First-principles data

Crystal, Symmetry, Case, Method, Remark, Result
AuCu₅Sn₄, P1, "neutral Cu vacancy (V_{Cu}) (next to 2 Au, 3 Cu and 5 Sn), 30-atom supercell, referenced to the pure elements", PBEsol, -, formation energy E_f -0.5 eV
CrMnRuSb, F4̄3m, "neutral Mn-on-Sb antisite (Mn_{Sb}), 32-atom supercell, referenced to the pure elements", PBEsol, doubtful, formation energy E_f 0.2 eV
Au₂AgIn₂Sn, P4̄m2, -, LDA, -, mean atomic volume 22 Å³ per atom
CeRuAsO, P4/nmm, "(100) surface, 12.2 Å film", PBEsol, -, work function Φ 3.7 eV
Ba5Ga5Sn, P-6m2, "As substituting for Sn, 1 in 4", r2SCAN, -, ΔE_sub -0.9 eV
MnAl, P4/mmm, -, HISS, -, net magnetic moment μ 1.7 μ_B/atom
Mg₈N₄HF₃, R3̄m, -, LC-ωPBE, -, E_onset (α = 10 μm⁻¹) 8.824 eV; reflectivity at 589 nm 5.420 %; index of refraction at 589 nm 1.607; extinction coefficient at 589 nm 0.000; index of refraction at 193 nm 1.723; extinction coefficient at 193 nm 0.000
La₄BBrCl₄, C2/m, "(100) facet, 8.6 Å thick", r2SCAN, -, specific surface energy 0.1 J m⁻²
ordered ReS₀.₅Se₁.₅, P1̄, -, HSE06+D3, -, unit-cell edge length a 6.506 Å; b-axis lattice constant 6.678 Å; unit cell dimension c 6.640 Å; volumetric mass density 8.822 g cm⁻³; ⟨dNN⟩ 2.402 Å; average layer-to-layer distance 6.376 Å
MgZn7S7Te, P1, "Sb substituting for Zn (site 3 of 7), 1 in 14", r2SCAN, -, calculated maximum gap around the Fermi energy 1.213 eV; calculated highest occupied to lowest unoccupied eigenvalue gap 0.000 eV
Hf₃Zr₂S₉Te, -, two-dimensional crystal, PBEsol, -, unit-cell edge length a 3.610 Å; b-axis lattice constant 15.87 Å; thickness d from the bottommost to the topmost atom 3.501 Å
ScAu₅, C2/m, "(010) facet, 4.1 Å thick", MS1, -, DOS within ~0.2 eV of EF 0.490 states/eV per atom